DFT results

crystal, symmetry, system, method, remark, result, observed
CoMnO3, R-3, -1.6% isotropic strain within the (0001) plane, GGA-PBEsol, not the ground state; doubtful, E(ε) − E(0) 5.072 meV/atom, -
Co2Cu, P4/mmm, -, MACE-MPA-0 (machine-learned potential), -, wavenumber of the lowest-lying optical phonon at the Brillouin zone centre (negative if imaginary) -129.1 cm-1, -
NdAlO3 perovskite, R-3c, -, r2SCAN meta-GGA, doubtful: the cell isn't fully relaxed, net magnetic moment μ 0.6 μB per atom, -
Mn3NCl3, Pm-3m, -, GGA-PBEsol, -, average volume per atom 16 Å³/atom, -
ScCuCdAl, F-43m, cell parameters taken from ScAuCdAl, GGA-PBEsol, -, mean density of states in a window of roughly ±0.2 eV centred on EF 0.391 states/eV per atom; ⟨vF⟩ 6.247 10⁵ m/s, -
cubic HfO2, Fm-3m, -, GW (G0W0@PBE), -, calculated electronic band gap 5.1 eV, HfO2 (amorphous): band gap 5.7 eV (electron energy loss spectroscopy)
MgAlCH, P4/mmm, +1.5% axial strain in the [110] direction, r2SCAN meta-GGA, -, mean density of states in a window of roughly ±0.2 eV centred on EF 0.068 states/eV per atom; E(ε) − E(0) 0.951 meV/atom; uniaxial stress (tension positive) 2.074 GPa, -
BaCaTi2O6, Imm2, -, SevenNet-l3i5+D3(BJ) (machine-learned potential), -, E_f -3.2 eV/atom, -
MgZnO2, P-4m2, +1.5% biaxial strain in the (001) plane, optB88-vdW, -, calculated electronic band gap 2.0 eV, "Mg0.5Zn0.5O (alloy): band gap 4.5 eV (film, metastable solid solution)"
ordered MgS0.5Te0.5, P3m1, -, PET-MAD-S 1.6+D3(BJ) (machine-learned potential), without LO-TO splitting, maximum zone-center phonon frequency (no LO-TO splitting) 354 cm-1, -
In5BN6, Cm, -, GFN1-xTB (tight binding), without LO-TO splitting, maximum zone-center phonon frequency (no LO-TO splitting) 925 cm-1, -
KBiZrTiO6, Cm, -, GGA-PBE, -, average volume per atom 18 Å³/atom, -
Ca2PbMnO6, I4/m, -, GGA-PBE, -, average volume per atom 13 Å³/atom, -
La2HgSnO6, R-3, -, SevenNet-l3i5 (machine-learned potential), -, E_f -2.2 eV/atom, -
GaAl, R-3m, -1.5% biaxial strain in the (10-10) plane, DFT-LDA, -, average volume per atom 16 Å³/atom, -
FeCo2NiB2, Cm, -1% isotropic strain within the (010) plane, GGA-PBEsol, -, distance from boron to the furthest atom in its first coordination sphere 2.123 Å; strain component in the direction normal to (010) 1.083 %, -